DFT results

gaseous Pt(CO)4⁻, doublet, in loosely held pieces, anion of: tetracarbonylplatinum; ωB97X-D3(BJ); Pt Hirshfeld charge -0.04 e; integrated spin density on the Pt atom (Hirshfeld partitioning) 0.20
gaseous PtF3⁻, singlet, anion of: platinum trifluoride; ωB97X-D3(BJ); Pt Hirshfeld charge 0.24 e; lowest Hirshfeld (stockholder) charge at any one fluorine centre -0.45 e; max. Hirshfeld charge on one F atom -0.35 e
gaseous PtHMe3⁺, doublet, cation of: hydridotrimethylplatinum; ωB97X-D3(BJ); Pt Hirshfeld charge 0.62 e; Hirshfeld partial charge on the terminal hydrogen bound to the central platinum 0.07 e; minimum Hirshfeld partial charge on any one CH3 ligand 0.10 e; most positive Hirshfeld partial charge among the CH3 ligands 0.12 e; integrated spin density on the Pt atom (Hirshfeld partitioning) 0.30; Hirshfeld Nα − Nβ for the terminal H on the central Pt 0.00
gaseous Pt(PF3)3⁺, doublet, cation of: tris(trifluorophosphine)platinum; ωB97X-D3(BJ); Pt Hirshfeld charge 0.14 e; least positive Hirshfeld charge on one trifluorophosphine ligand 0.28 e; most positive Hirshfeld charge on one trifluorophosphine ligand 0.29 e; integrated spin density on the Pt atom (Hirshfeld partitioning) 0.61; lowest Hirshfeld spin population on one trifluorophosphine ligand 0.11; highest Hirshfeld spin population on one trifluorophosphine ligand 0.17